rhombohedral NbHfCSn [R3m, no. 160] (at 1 GPa) was studied in PBEsol, where its lattice constant a equals 3.257 Å, its lattice constant c equals 24.04 Å, its density equals 9.071 g/cm³, its mean distance to the nearest neighbour equals 2.283 Å and its mean distance from the Nb site to its 4 nearest neighbours equals 2.838 Å.
Within r2SCAN, tetragonal ScNbO4 [I41/a, no. 88] (at 5 GPa) is found to have a lattice constant a of 4.967 Å, a lattice constant c of 10.36 Å, a density of 5.244 g/cm³, a mean distance to the nearest neighbour of 1.927 Å and a mean distance from the Sc site to its 8 nearest neighbours of 2.207 Å.
trigonal Na3TaNb2O9 [P-3m1, no. 164] (at 5 GPa) was studied in PBE, where its lattice constant a equals 5.575 Å, its lattice constant c equals 6.828 Å, its density equals 5.237 g/cm³, its mean distance to the nearest neighbour equals 2.132 Å, its shortest distance from Na to its first shell of neighbours equals 2.779 Å and its longest distance from Na to its first shell of neighbours equals 2.798 Å.
Within PBE+D3(BJ), trigonal ZrSnO4 [P-3m1, no. 164] (biaxially strained by +1.5% in the (0001) plane) is found to have a lattice constant a of 3.295 Å, a lattice constant c of 9.049 Å, a density of 5.346 g/cm³, a mean distance to the nearest neighbour of 2.133 Å, a shortest distance from Sn to its first shell of neighbours of 2.140 Å and a longest distance from Sn to its first shell of neighbours of 2.140 Å.
Within PBEsol, tetragonal TaNbN [P4/nmm, no. 129] (uniaxially strained by +1.6% along [110]) is found to have a lattice constant a of 3.143 Å, a lattice constant c of 7.870 Å, a density of 12.30 g/cm³, a mean distance to the nearest neighbour of 2.194 Å, a shortest distance from N to its first shell of neighbours of 2.194 Å and a longest distance from N to its first shell of neighbours of 2.261 Å.
monoclinic Ge2Si5C5 [Cm, no. 8] (at 4 GPa) was studied in r2SCAN (remark: doubtful: the cells may differ in a second way, such as a distortion that only some of them made, so their differences needn't come from the stated change), where its lattice constant a equals 17.91 Å, its lattice constant b equals 2.617 Å, its lattice constant c equals 6.614 Å, its density equals 3.782 g/cm³, its shortest distance from Si to its first shell of neighbours equals 1.796 Å and its longest distance from Si to its first shell of neighbours equals 2.617 Å.
trigonal GaAl2Sb3 [P3m1, no. 156] (at 4 GPa) was studied in PBEsol, where its lattice constant a equals 4.257 Å, its lattice constant c equals 10.42 Å, its density equals 4.964 g/cm³, its mean distance to the nearest neighbour equals 2.602 Å, its shortest distance from Al to its first shell of neighbours equals 2.608 Å and its longest distance from Al to its first shell of neighbours equals 2.616 Å.
In experiments on unstrained BiTe (P-3m1), a = 6.47 Å (298 K). In experiments on unstrained BiTe (tsumoite, hexagonal, P-3m1), the density is 8.16 g/cm³. tsumoite (BiTe) (biaxially strained by +2.4% in the (0001) plane) was studied in PBE+D3(BJ), where its lattice constant a equals 4.532 Å, its lattice constant c equals 23.20 Å, its density equals 8.130 g/cm³, its mean distance to the nearest neighbour equals 3.123 Å, its shortest distance from Te to its first shell of neighbours equals 3.094 Å and its longest distance from Te to its first shell of neighbours equals 3.271 Å.
rhombohedral Fe3In2 [R-3m, no. 166] (biaxially strained by -0.5% in the (0001) plane) was studied in PBEsol, where its lattice constant a equals 5.192 Å, its lattice constant c equals 19.45 Å, its density equals 8.718 g/cm³, its mean distance to the nearest neighbour equals 2.528 Å, its shortest distance from Fe to its first shell of neighbours equals 2.430 Å and its longest distance from Fe to its first shell of neighbours equals 2.807 Å.
orthorhombic Ta2NbSi6 [C222, no. 21] (biaxially strained by -1% in the (001) plane) was studied in PBEsol, where its lattice constant a equals 4.717 Å, its lattice constant b equals 8.173 Å, its lattice constant c equals 6.583 Å, its density equals 8.155 g/cm³, its mean distance to the nearest neighbour equals 2.566 Å and its shortest distance from Nb to its first shell of neighbours equals 2.593 Å.
In experiments on unstrained Sc2O3 (Ia-3), the density is 3.86 g/cm³ (calculated theoretical (pore-free) density). rhombohedral Sc2O3 [R-3c, no. 167] (uniaxially strained by -2% along [0001]) was studied in PBEsol, where its lattice constant a equals 5.348 Å, its lattice constant c equals 13.87 Å, its density equals 3.998 g/cm³, its mean distance to the nearest neighbour equals 2.058 Å, its shortest distance from Sc to its first shell of neighbours equals 2.058 Å and its longest distance from Sc to its first shell of neighbours equals 2.179 Å.
Measurements on Zr6Co16Ge7 (Fm-3m) find a = 11.628 Å (Mg6Cu16Si7 type). Zr6Co16Ge7 [Fm-3m] was studied in PBE, where its lattice constant a equals 11.57 Å.